DFT results

monoclinic Cl₆LiOs [C2/m], Li_Os (q = 0) defect, calculated in a cell of 32 atoms / vdW-DF2 / total spin magnetic moment of the cell: 1 Bohr magnetons / maximum local spin moment: 1.811 Bohr magnetons
4H-Ge [P63/mmc], Ti substituting for Ge (site 2 of 2), 1 in 32 / DFT-r2SCAN / a-axis length: 4.015 Å / lattice parameter c: 13.21 Å / avg. dopant–NN distance (4 neighbors): 2.513 Å / ΔV/V (per-atom volumes): 1.080 %